Simulation summary

Calculations on Fe9F31 (space group R3) with derived from the RPA on the spins' coupling (on r²SCAN+U's orbitals) yield an absolute total-energy difference between ferromagnetic order and the most favorable alternative spin ordering in the random-phase approximation of 100 meV per magnetic atom.